When ordered AgGaSe1.5S0.5 (C2) is calculated with r2SCAN meta-GGA, the mh* (23° from a*) is 0.39 mₑ, the m*h,b is 0.94 mₑ and the hole effective mass at 23° from the c axis is 1.3 mₑ. When K3Nb3O6(BO3)2 (P-62m) is calculated with r2SCAN meta-GGA, the ab-plane hole mass is 8.4 mₑ and the hole effective mass along c is 3.5 mₑ. We ran r2SCAN meta-GGA on CaCuMg14O16 (P4/mmm) and found that its ab-plane hole mass is 33 mₑ and its hole effective mass along c is 2.6 mₑ. When Tb7RhI12 (R-3) is calculated with r2SCAN+rVV10, the ab-plane hole mass is 2.2 mₑ and the hole effective mass along c is 1.8 mₑ. We ran r2SCAN+rVV10 on Ba3Sb4 (Fdd2) and found that its a-axis hole effective mass is 0.98 mₑ, its hole effective mass along c is 1.3 mₑ and its m*h,b is 5.0 mₑ. When Cs4YNp3S8 (R-3m) is calculated with r2SCAN+rVV10, the ab-plane hole mass is 1.0 mₑ and the hole effective mass along c is 14 mₑ. We ran r2SCAN meta-GGA on AcTc2O8I (P-3m1) and found that its ab-plane hole mass is 23 mₑ. When Ag2CdSiTe2Se2 (C2) is calculated with r2SCAN+rVV10, the m*h,b is 0.62 mₑ, the hole effective mass at 3° from the c axis is 0.72 mₑ and the mh* (3° from a*) is 2.2 mₑ. We ran r2SCAN+rVV10 on C22H30O4S2Si2 (P-1) and found that its mh* (13° from a*) is 30 mₑ. When Ag5HgCl12 (P-1) is calculated with r2SCAN+rVV10, the mh* along [110] is 5.9 mₑ and the out-of-plane hole effective mass (⊥ ab) is 34 mₑ. When C20H12Cl4N2 (P2_1/c) is calculated with r2SCAN+rVV10, the a-axis hole effective mass is 1.9 mₑ and the out-of-plane hole effective mass (⊥ ab) is 28 mₑ. When Ba5RhBr5 (C2/m) is calculated with r2SCAN+rVV10, the m*h,b is 0.52 mₑ, the hole mass along an axis tilted 22° from [101] is 1.0 mₑ and the hole mass along an axis tilted 6° from [10−1] is 6.6 mₑ.